Computed values

1. MoOBr4 [P-1]: optB88-vdW//rev-vdW-DF2 (remark: not checked against measurements; has imaginary modes) ΔfH at 298 K (harmonic) from Mo(s), O2(g) at 1 bar and Br2(g) at 1 bar -1.086 eV atom⁻¹
2. reaction AlH3(N(CH3)3)* → AlH3* + N(CH3)3* on Al/Ni-terminated NiAl(110) precovered with 22.4 Ni per nm², simulation cell of 0.94 nm² in the surface plane: r²SCAN+rVV10//rev-vdW-DF2 (remark: the same calculation in rev-vdW-DF2 missed its lab check on clean surfaces' barriers; the barrier may be far too high, as the path may not begin at the reactant's lowest pose; may include the slab's own magnetism; only an estimate, as no saddle converged) energy of the activated complex relative to the reactant in the gas phase -2.28 eV
3. surface reaction Ti(NH2)I3_ads → Ti(NH2)I2_ads + I_ads on TiN(100), N/Ti termination: harmonic transition-state theory on r²SCAN+rVV10//rev-vdW-DF2 (remark: the same calculation in rev-vdW-DF2 missed its lab check on barriers; no saddle was found on the path) log10 of the forward rate coefficient in s⁻¹ at 200 °C 7.3, log10 of the forward rate coefficient in s⁻¹ at 300 °C 8.5, log10 of the forward rate coefficient in s⁻¹ at 400 °C 9.4, log₁₀(k_−1/s⁻¹), reverse step, per site with θ = 1 for each reacting adsorbate, T = 300 °C 12.8
4. amorphous mixed oxide of indium, gallium and zinc in the atomic proportions 2:1:1, In atom (bonded to 6 O at 2.10 to 2.29 Å), no defects, quench #6: HSE06 on r²SCAN geometries (remark: such values missed their lab check, which had only other elements; a learned potential made the glass) ¹¹⁵In C_Q 136 MHz
5. reaction MoF5(g) + 5/2 H2(g) → Mo(s) + 5 HF(g): ωB97M(2) with measured sublimation enthalpies (remark: the same calculation in ωB97M-V missed its lab check) enthalpy of reaction at 298 K -0.44 eV
6. F on O's site in amorphous InGaZnO4 (cooled at 270 K/ps), at an O site originally bonded to Ga at 1.82 Å, In at 2.14 Å, In at 2.32 Å, Fermi level at the conduction band minimum, against ½F2 and ½O2: DD-PBE0 (remark: a learned potential made the glass; not checked against measurements; one site in one model) ΔEf (charge +1) -0.53 eV, ΔEf (charge -1) 0.14 eV
7. a free-standing (101) film of 2 cation layers cut from tetragonal (P42/nmc) HfO2, indexed on a 3.6 × 3.6 × 5.2 Å cell, with 4 H2O taken up on each face per 45 Å² cell: HSE06 on r²SCAN+rVV10 geometries (remark: not checked against measurements; it may have no barrier to the lower form; sensitive to the arrangement of H; only metastable) abs(E_vac(top face) − E_vac(bottom face)) 0.00 eV, IE shift vs. bare film (from bulk Ev, avg. of both faces) -1.81 eV
8. splitting of Ge(SiH3)(OH)2-SiH3 (model cluster for SiGe) at its Ge–Si bond by the OH⁻ anion together with the N(CH3)4⁺ cation in aqueous medium, with 3 extra water molecules treated explicitly, 1 mol L⁻¹ preassembled etchant, via an associative pathway: LC-ωPBE-D3(BJ)/SMD//B3LYP-D4 (remark: this method missed its lab check; ωB97M-V's barriers for Ge and SiGe are far above those from measured etch rates) Gibbs energy of activation at 25 °C taken as the largest increase from the reactants or any preceding minimum 78.8 kJ/mol, log10 of the pseudo-first-order Eyring rate constant per bond in s⁻¹ at 25 °C and 1 mol/L preassociated etchant -1.0
9. otherwise hydrogen-covered silicon (001)-(2×1) surface, reaction GeH3CH3(g) → GeH2CH3* + H* (dissociative adsorption) at the two atoms of one dimer (bare Si and bare Si), 2.36 nm² slab cell: transition-state theory on RPBE//r²SCAN+rVV10 (remark: r2SCAN+rVV10 missed its lab check on barriers) log10 of the reaction rate per free site in s⁻¹ from the gas at 1 Torr and 400 °C -1.2, log10 of the reaction rate per free site in s⁻¹ from the gas at 1 Torr and 600 °C -0.5, log10 of the reaction rate per free site in s⁻¹ from the gas at 1 Torr and 800 °C 0.0, log10 of the reaction rate per free site in s⁻¹ from the gas at 1 Torr and 1000 °C 0.4
10. GaN, layered hexagonal, buckling suppressed by constraint, Yb dopant on 25% of cation sites, 0 GPa, Ga36Yb12N48 quasirandom supercell, single configuration: HSE06 on r²SCAN+rVV10 geometries (remark: this method missed its lab check; 4f levels left out) calculated bandgap (counting any defect levels) 2.29 eV
11. Al-doped polar orthorhombic ZrO2 (Pca2₁) with Al on 6.25% of cation sites and charge-compensating vacancies on 1.56% of O sites, (111) film, -1% biaxial strain, one Zr30Al2O63 SQS: r²SCAN+rVV10 (remark: the polar phase is strongly distorted) mean Al charge state from Bader partitioning, positive for electron loss 2.59 e, mean Zr charge state from Bader partitioning, positive for electron loss 2.69 e, mean O charge state from Bader partitioning, positive for electron loss -1.36 e
12. antipolar Pbca phase of ZrO2 with Gd and Nb substituted on 12.5% and 12.5% of the cation sites, respectively, 0 GPa, Zr24Gd4Nb4O64 quasirandom supercell, single configuration: r²SCAN+rVV10 O effective coordination number 3.3, mean bond length around O 2.142 Å
13. reaction Mo(NH2)Cp2* → Mo(NH2)(Cp)* + (Cp)* on Mo/N-terminated β-Mo2N(001): r²SCAN+rVV10//rev-vdW-DF2 (remark: the same calculation in rev-vdW-DF2 missed its lab check) transition-state energy relative to the adsorbed reactant 0.77 eV
14. diamond-cubic germanium [Fd-3m], Ge vacancy, at the measured lattice, charge -3, spin 1/2, about C1 symmetry, nucleus: Ge with 3 Ge at 2.49 to 2.53 Å, with the most spin: HSE06 (remark: probably depends on the cell's size; sensitive to the k-mesh) integrated spin magnetization in the atom's Voronoi volume 0.180 electrons, site-projected net spin of s character (PAW sphere) 0.049 electrons, p-projected spin magnetization within the atom's PAW sphere 0.071 electrons
15. amorphous Si3N4, surface groups: 4.3 NH2/nm² + 4.3 NH/nm², reaction MoO2Br2 → MoO2Br2* (in which the surface's Si-N bond parts), 1.16 nm² supercell, gas pressure 10 Pa: transition-state theory on HSE06-D3(BJ)//r²SCAN+rVV10 (remark: r2SCAN+rVV10 missed its lab check on sticking probabilities; its edge-sharing tetrahedra may be unusually reactive; one patch of a glass that a learned potential made; the product can fall back, so it assumes a further step that takes 1 s; the slab has a lower form; with estimated vibrations) log10 of the site-normalised net rate (s⁻¹) at 150 °C, parallel reactions not considered -1.7, log10 of the site-normalised net rate (s⁻¹) at 250 °C, parallel reactions not considered 0.1, log10 of the site-normalised net rate (s⁻¹) at 350 °C, parallel reactions not considered -0.3, log10 of the site-normalised net rate (s⁻¹) at 450 °C, parallel reactions not considered -2.0
16. bare Ru(0001) surface, reaction CF3C2H4SH → C3H4F3S* + H* (by C-H scission), lateral cell area: 1.01 nm²: RPBE//r²SCAN+rVV10 (remark: r2SCAN+rVV10 missed its lab check on barriers) transition-state energy relative to the adsorbed state 0.82 eV, transition-state energy relative to the separated reactants 0.26 eV
17. oxidative reaction between the HO2⁻ ion and the Si–H bond of SiH(GeH3)F–H (model cluster for SiGe) in aqueous medium, 3 extra explicit H2O, [etchant] = 1 M, multistep oxidation pathway: LC-ωPBE-D3(BJ)/SMD//B3LYP-D4 (remark: this method missed its lab check) Gibbs energy of activation at 25 °C taken as the largest increase from the reactants or any preceding minimum 92.0 kJ/mol, log10 of the reaction rate per bond in 1/s from the Eyring equation at 25 °C with 1 M etchant -3.3
18. the reaction CH3OH* → CH3* + OH* on Al-terminated Al3Ta(110): rev-vdW-DF2 (remark: a structure isn't fully relaxed; the program warned about an electronic state) d(C–O) at the transition state for the bond being cleaved 2.19 Å, magnitude of the imaginary vibrational wavenumber at the saddle point, slab kept rigid 139 1/cm, total net Bader charge of the adsorbed species in the TS geometry -0.81 e, ZPVE correction to the forward barrier height -0.17 eV
19. pseudomorphic palladium on osmium (0001): r²SCAN+rVV10 equibiaxial mismatch strain εxx = εyy relative to the film's own fcc (111) (tensile > 0) -0.7 %
20. gas-phase oxidative addition Mo(CH2CHCH2)Cp(CO) + SiH2Cl2 → MoH(CH2CHCH2)(SiHCl2)Cp(CO): PBE0-D3(BJ)//ωB97X-D3(BJ) (remark: the same calculation in ωB97M-V missed its lab check on activation energies) singlet TS enthalpy at 298 K with respect to the isolated reactants (step 2 of 2) -1.1 kJ/mol
21. oxygen vacancy (V_O) in amorphous indium gallium zinc oxide with In:Ga:Zn = 1:1:2, 162-atom supercell, sample 7: DD-PBE0 + transition-state theory with r²SCAN prefactors (remark: a learned potential made the glass; not checked against measurements; corrected for the glass's own relaxation) Ea of defect diffusion in charge state +2, 100–400 °C 1.47 eV, log₁₀(D₀ / cm² s⁻¹) for charge state +2, 100–400 °C -1.2
22. a-InGaO (In:Ga = 1:1), O atom (bonded to 2 In and 2 Ga at 1.83 to 2.17 Å), no defects, quench #2: HSE06 on r²SCAN geometries (remark: such values missed their lab check; a learned potential made the glass) nuclear quadrupole coupling constant C_Q of ¹⁷O 2.40 MHz
23. splitting of surface-bound BO into adsorbed boron and oxygen atoms on Si-terminated tetragonal WSi2(112): harmonic transition-state theory on RPBE//rev-vdW-DF2 (remark: an adsorbed atom has sunk below the surface; the surface itself rearranges; a lower path, on which other bonds change too, may exist; the barrier may be too low, as DFT didn't follow the whole path) log₁₀(k_−1/s⁻¹), reverse step, per site with θ = 1 for each reacting adsorbate, T = 300 °C 1.0
24. self-trapped-hole peroxide state (q = +2) in a-In-Ga-Zn-O with In:Ga:Zn = 1:3:6, on atoms within a few Å of an O site at the top of the valence band, originally bonded to Zn at 1.93 Å, Zn at 2.02 Å, Zn at 2.03 Å, Zn at 2.13 Å, Fermi level at the conduction band minimum, against the perfect film: HSE06 (remark: a learned potential made the glass; not checked against measurements, and a related check on crystals missed; one site in one model) ΔEf (charge +2) 3.34 eV
25. gas-phase ion-pair formation e⁻ + Ti(C5Me5)(OMe)3 → Ti(OMe)3⁺ + C5Me5⁻ + e⁻: ωB97M-V//ωB97X-D3(BJ) (remark: not checked against measurements) thermochemical threshold Eth(0 K) 8.36 eV
26. glassy Y2O3, reaction Y-O + H2O → Y-OH + H-O of one molecule with one Y-O bond, one scissile bond of 3.91 Å picked for a low-energy TS, attacked Y centre bearing 5 O, departing O bearing 3 Y at 81°, 89° and 136° to the scissile bond: r²SCAN+rVV10 (remark: this method missed its lab check on reaction energies; a learned potential made the glass; other bonds change too; the search is unsure in glasses with a metal; the molecule falls apart with no barrier; the attacked bond doesn't fully break; counted from a lower form of the glass) E(product) − E(empty glass) − E(free molecule) -1.26 eV
27. zincblende gallium arsenide [F-43m], substitutional Ru impurity at the Ga site, total magnetic moment 1 μB for q = 0 and 2 μB for q = -1: HISS (remark: the spin is unsure; such values missed their lab check) Franck–Condon relaxation energy in charge state 0 after a vertical transition from charge state -1 0.20 eV, SHR in charge state 0, from the geometry of charge state -1 13, effective phonon energy at charge 0, 0/-1 configuration coordinate 14 meV, Franck–Condon relaxation energy in charge state -1 after a vertical transition from charge state 0 0.19 eV, SHR in charge state -1, from the geometry of charge state 0 13, effective phonon energy at charge -1, 0/-1 configuration coordinate 14 meV
28. gaseous Al(CF3), name: (trifluoromethyl)aluminium: CCSD(T)//ωB97X-D3(BJ) (remark: not checked against measurements) vertical electron affinity 0.59 eV, EA_ad 0.68 eV, VDE of the anion 0.73 eV
29. the gas-phase dissociative electron attachment e⁻ + PtMe3(OH) → PtMe2(OH)⁻ + CH3: ωB97M-V//ωB97X-D3(BJ) (remark: not checked against measurements) thermochemical threshold Eth(0 K) -0.17 eV
30. gaseous MoS3⁻, doublet, anion of: molybdenum trisulfide: ωB97X-D3(BJ) harmonic vibrational frequency of mode 1 of 6 (ascending order) 45 1/cm, harmonic vibrational frequency of mode 2 of 6 (ascending order) 160 1/cm, harmonic vibrational frequency of mode 3 of 6 (ascending order) 160 1/cm, harmonic vibrational frequency of mode 4 of 6 (ascending order) 511 1/cm, harmonic vibrational frequency of mode 5 of 6 (ascending order) 570 1/cm, harmonic vibrational frequency of mode 6 of 6 (ascending order) 570 1/cm
31. CuAl2 (copper dialuminide) [I4/mcm], interstitial C paired with interstitial N, theta phase, supercell of 96 atoms when defect-free: r2SCAN (remark: not checked against measurements; only an order of magnitude, with no vibrational entropy) equilibrium log₁₀[c_pair/(c1 c2)] in dilute solution at 100 °C (c1 and c2 for unpaired atoms, all concentrations per host atom) 4.8, equilibrium log₁₀[c_pair/(c1 c2)] in dilute solution at 400 °C (c1 and c2 for unpaired atoms, all concentrations per host atom) 3.1
32. TiSi2 (titanium disilicide) [Fddd], freestanding [001]-oriented nanowire, 0.79 nm in diameter,, axes chosen so that a < b < c, 30-atom Ti10Si20 repeat unit: PBEsol on rescaled r²SCAN geometries (remark: partly reconstructed from the ideal cut) calculated energy gap 0.12 eV [experiment: undoped TiSi2 (face-centred orthorhombic, Fddd): band gap 0 eV (a metal, no gap)]